Computed values

Crystal & System & Theory & Shortest Rh_ads–Rh_surf distance [Å] & Closest C(ads)–Rh(surf) contact [Å] & d$_{max}$(Rh-C) within the adsorbate [Å] & Length of the C–C bond in the adsorbed state [Å] & Intra-adsorbate C–O bond length [Å] \\
\hline
adsorbed Rh(CH$_{2}$CHCH$_{2}$)(CO)$_{2}$ on Rh(111) with preadsorbed H at 9.9 atoms/nm² & cell cross-section 1.01 nm^2 & rev-vdW-DF2 & 2.58 & 1.95 & 2.19 & 1.41 & 1.18 \\